reaction InCl(NH2)2(g) + e⁻ → InCl(NH2)(g) + NH2⁻(g) / r2SCAN-D4//ωB97X-D3(BJ) (remark: not checked against measurements) / thermochemical threshold at 0 K: 2.19 eV
fragmentation of an isolated Mo(C2H4)(CO) molecule into Mo(CO)⁻ and C2H4 upon electron attachment / r2SCAN-D4//ωB97X-D3(BJ) (remark: not checked against measurements; a ground state's spin is unsure) / thermochemical threshold at 0 K: 0.95 eV